Calculated properties

When CdHgZn2S4 (#121) (-1% axial strain in the [001] direction) is calculated with HSE06, the mean transverse strain is 0.422 %.

We ran r2SCAN on Zr4NO (I41md) (-1% uniaxial strain along [001]) and found that its mean transverse strain is 0.220 %.

We ran PBEsol on FeCo4In5 (#123) (-0.8% axial strain in the [110] direction) and found that its mean transverse strain is 0.274 %.

When CsPbBr3 (P4/mbm) (-3% uniaxial strain along [001]) is calculated with HSE06, the mean transverse strain is 0.894 %.

We ran r2SCAN on CdZnO2 (#156) (+1% axial strain in the [1-100] direction) and found that its mean transverse strain is -0.367 %.

When Zn4Cu3 (#139) (-3% axial strain in the [110] direction) is calculated with r2SCAN, the mean transverse strain is 1.317 %.

We ran r2SCAN on Sc3Sb2Te (#194) (-1% axial strain in the [1-100] direction) and found that its mean transverse strain is 0.285 %.

We ran r2SCAN on ZrHf4Co (#123) (-2.4% axial strain in the [001] direction) and found that its mean transverse strain is 0.790 %.

We ran r2SCAN on In2SbAs (P-4m2) (-1% uniaxial strain along [110]) and found that its mean transverse strain is 0.380 %.

When Te (#152) (+2.4% axial strain in the [0001] direction) is calculated with HSE06, the mean transverse strain is -1.812 %.

We ran r2SCAN on Sc2TiCu (P4/mmm) (-1.5% uniaxial strain along [001]) and found that its mean transverse strain is 0.578 %.

We ran PBEsol on Mn2Fe9Co (#187) (-3% axial strain in the [0001] direction) (remark: doubtful) and found that its mean transverse strain is 0.699 %.

We ran PBEsol on Fe4CoIn2 (#166) (-0.75% axial strain in the [0001] direction) and found that its mean transverse strain is 0.197 %.

When USb2 (#129) (+1% axial strain in the [110] direction) is calculated with PBEsol, the mean transverse strain is -0.188 %.

We ran r2SCAN on La5SbBi4 (#87) (+2% axial strain in the [001] direction) and found that its mean transverse strain is -0.221 %.

When TlCu2InCl6 (R-3) (-0.75% uniaxial strain along [11-20]) is calculated with HSE06, the mean transverse strain is 0.352 %.